Simulation summary

rev-vdW-DF2//r2SCAN+rVV10 run on Al(111) surface, no adsorbates or surface termination groups, reaction GeH4 → GeH3* + H* (dissociative adsorption), 1.10 nm² cell (remark: r2SCAN+rVV10 missed its lab check on barriers) finished: barrier height referenced to the adsorbed state = 0.65 eV, ETS − E(separated reactants) = 0.44 eV, reverse reaction barrier = 0.56 eV, maximum uphill energy along the reaction pathway, from any state to any later one = 0.65 eV
r2SCAN+rVV10 run on amorphous GeSe2, reaction Se-Se + HCl → Se-Cl + H-Se of one molecule with one Se-Se bond, at the bond with the lowest transition state found (remark: barely checked against measurements; a learned potential made the glass; probably about 0.2 eV too low, to judge by coupled cluster on molecules; the attacked bond doesn't fully break) finished: ETS − E(lowest state of the molecule beside the bond) = 1.40 eV
rev-vdW-DF2//r2SCAN+rVV10 run on adsorbate-free AlSb(110), reaction PH3(g) → PH2* + H* (dissociative adsorption; PH2 goes to the Al atom and H to the Sb atom) at two bonded surface atoms (bare Al and bare Sb), 1.61 nm² cell (remark: r2SCAN+rVV10 missed its lab check on barriers) finished: barrier height referenced to the adsorbed state = 1.23 eV, ETS − E(separated reactants) = 0.38 eV, reverse reaction barrier = 0.53 eV
rev-vdW-DF2//r2SCAN+rVV10 run on hydroxylated m-HfO2(-111) (2.3 terminal OH nm⁻², 2.3 bridging OH nm⁻²), reaction Fe(CO)5 → Fe(CO)4* + CO (neutral ligand's displacement), 1.31 nm² cell (remark: not checked against measurements) finished: barrier height referenced to the adsorbed state = 1.30 eV, ETS − E(separated reactants) = 0.67 eV, Ea,rev (from adsorbed products) = 0.42 eV, overall energy barrier including desorption (largest rise from any state to a later one) = 1.40 eV
RPBE//r2SCAN+rVV10 run on β-Si3N4(0001) with 6.0 NH2 and 6.0 NH per nm², reaction N-H* + Fe(iPr-amd)2 → N-Fe(iPr-amd)* + HiPr-amd (first ligand exchange; iPr-amd = N,N'-diisopropylacetamidinato), 1.50 nm² cell (remark: r2SCAN+rVV10 missed its lab check on barriers) finished: barrier height referenced to the adsorbed state = 2.09 eV, ETS − E(separated reactants) = 2.65 eV, reverse reaction barrier, largest minimum-to-saddle-point rise = 0.35 eV, overall energy barrier including desorption (largest rise from any state to a later one) = 2.65 eV
rev-vdW-DF2//r2SCAN+rVV10 run on Ge(111) capped by a monolayer of H, one on each topmost Ge, etch step (*Ge)GeI3 → *GeI + GeI2(g) (GeI2 leaving; once the site has reacted with 2 HI), 1.25 nm² cell (remark: r2SCAN+rVV10 missed its lab check on barriers; the saddle may be that of another motion) finished: barrier height = 0.41 eV, energy barrier of the back reaction from an intermediate = 0.41 eV, overall barrier including desorption (largest rise from any state to a later one) = 0.63 eV
rev-vdW-DF2 on r2SCAN+rVV10 geometries run on borosilicate glass with four B to 15 Si (modelled as Si30B8O72), reaction Si-O + HCl → Si-Cl + H-O of one molecule with one Si-O bond, at the bond with the lowest transition state found (remark: barely checked against measurements; the glass is a bond-switching model; probably about 0.2 eV too low, to judge by coupled cluster on molecules) finished: ETS − E(lowest state of the molecule beside the bond) = 0.96 eV
rev-vdW-DF2//r2SCAN+rVV10 run on α-cristobalite SiO2(101) surface with 4.9 single silanol groups/nm², reaction Al-O-H* + ZrCl4 → Al-O-ZrCl3* + HCl (next cycle's ligand exchange; following O-H* + AlMe3 → O-AlMe2* + CH4 and then O-AlMe2* + H2O → O-AlMe(OH)* + CH4 and then O-AlMe(OH)* + H2O → O-Al(OH)2* + CH4; the grafted Al is bonded to one O and one OH of the surface), 1.63 nm² cell (remark: r2SCAN+rVV10 missed its lab check on barriers; the starting surface has a lower form) finished: E_act (adsorbed reactants → TS) = 0.98 eV, barrier height measured from the separated reactants = -0.59 eV, activation barrier for the reverse reaction, starting from the adsorbed products = 0.22 eV, overall energy barrier including desorption (largest rise from any state to a subsequent one) = 1.17 eV
HSE06-D3(BJ)//r2SCAN+rVV10 with a ωB97M-V cluster correction run on H-terminated 4H-SiC(0001) (one H per surface Si atom), etch step (*C)3Si• + COF2(g) → (*C)3SiF + COF(g) (the dangling bond taking F from COF2), 0.98 nm² cell (remark: r2SCAN+rVV10 missed its lab check on barriers; on the hexagonally stacked one of this polytype's two terraces; semilocal DFT tends to lower or remove radicals' barriers) finished: E_act (adsorbed reactants → TS) = 1.17 eV, energy of the transition state with respect to the infinitely separated reactants = 1.03 eV, Ea,rev (from adsorbed products) = 2.66 eV, overall energy barrier (largest increase from any state to a subsequent one, including desorption) = 1.17 eV
RPBE//r2SCAN+rVV10 run on otherwise clean AlN(10-10), reaction NH3(g) + Cl* → NH2* + HCl(g) (exchange with a surface group; the molecule's H atom bonds to the surface group's Cl atom, and the rest of the molecule stays on the surface) at a surface Al atom, a neighbouring N bears H, 1.23 nm² cell (remark: not checked against measurements; a higher saddle may lie on the way; the barrier may be largely the molecule's release from another site) finished: E_act (adsorbed reactants → TS) = 2.80 eV, barrier height measured from the separated reactants = 1.26 eV, activation barrier for the reverse reaction, starting from the adsorbed products = 0.24 eV, overall energy barrier including desorption (largest rise from any state to a subsequent one) = 2.89 eV
rev-vdW-DF2//r2SCAN+rVV10 run on LiF(100) facet, ligand transfer F* + SiCl2(CH3)2 → Cl* + SiFCl(CH3)2, which hands Cl to a top Li atom (originally bonded to 5 F), 1.18 nm² cell (remark: r2SCAN+rVV10 missed its lab check on barriers; a lower path may exist) finished: E(TS) − E(adsorbed state) = 0.91 eV, ETS − E_separated reactants = 0.60 eV, energy barrier of the back reaction from an intermediate = 0.24 eV
RPBE//r2SCAN+rVV10 run on (100)-oriented Si0.5Ge0.5 with a 2×1 surface whose dimer atoms each carry one H, etch step H2O2(g) → H2O (near the surface, with no covalent bond to it) + O (on the site's neighbour Ge and a further Ge), with the surface's Ge-Ge parted (the first reaction of H2O2 near the Si-Ge back bond of (*Ge)(*GeH)(*Si)SiH), near the site: one Ge that starts bonded to Si at 2.40, Ge at 2.43, Ge at 2.45 and Ge at 2.45 Å, 1.22 nm² cell (remark: r2SCAN+rVV10 missed its lab check on barriers; another bond may react more easily; one random arrangement of the alloy) finished: E_act (adsorbed reactants → TS) = 0.72 eV, energy of the transition state with respect to the infinitely separated reactants = 0.81 eV, largest energy rise from any state to a later one on the reaction profile (overall barrier) = 0.81 eV